DFT results

r²SCAN+U predicts that 2H-BaCoO3 [P63/mmc] (remark: the magnetic order is undecided) has a total magnetic moment per atom of 0.20 μB per atom.

DFT-r2SCAN predicts that Sm3Y2Pd2Sb [Pna21] has a ρ_calc of 7.36 g cm⁻³, a signed distance to the hull of all other phases (positive above) of 71 meV per atom and a density of states at the Fermi energy of 0.75 per eV per atom.

DFT-r2SCAN predicts that Ac2Ni8In2H [C2] (spin-paired calculation) has a ρ_calc of 9.53 g cm⁻³, a cohesive energy of the solid of 4.17 eV per atom and a density of states at the Fermi energy of 0.553 per eV per atom.

DFT-r2SCAN gives Rh2O3(II) a ρ_calc of 8.31 g cm⁻³, a signed distance to the hull of all other phases (positive above) of -33 meV per atom and a cohesive energy of the solid of 4.77 eV per atom. Measurements on it find a density of 8.28 g/cm³ (high-pressure orthorhombic, directly measured density).

DFT-r2SCAN gives HoOCl [P4/nmm] (remark: 4f moments left out) a total magnetic moment per atom of 0.00 μB per atom.

rev-vdW-DF2 gives TlAc2I2 [P-3m1] a ρ_calc of 7.12 g cm⁻³, a signed distance to the hull of all other phases (positive above) of 51 meV per atom and a density of states at the Fermi energy of 0.48 per eV per atom.

DFT-HSE06 predicts that Ba3Ag4S5 [P-1] has a calculated minimum direct band gap of 1.97 eV.

HSE (32% exact exchange) predicts that Sn in Al26Ga20B2N48 at −1% strain has a formation energy relative to the unstrained binary compounds of 98 meV per cation.

DFT-r2SCAN predicts that TiBH [Cmcm] has a calculated bandgap of 0.00 eV.

DFT-r2SCAN predicts that SmScPd [P-62m] has a heat of formation of -0.60 eV per atom.

VASP (PBEsol) predicts that aluminum-doped 4H-SiC with a doping concentration of 10^18.3 cm⁻³, grown at 1900 °C and anion share 1 has a decimal logarithm of the hole number density per cubic centimetre of 17.67, an acceptor energy level of 0.160 eV, a log10 of the compensating charge density in cm⁻³ of 13.79 and a dopant supersaturation of -1.39 eV.

VASP (PBE) predicts that Sn in Ge(001) under −2.6% strain exposed to Cl at Δμ_Cl = −0.2 eV has a potential for clearing of -0.679 eV, an average surface stress of 0.0955 N/m, a distance in chemical potential to a phase boundary of 0.40 eV and an E_seg of -0.268 eV.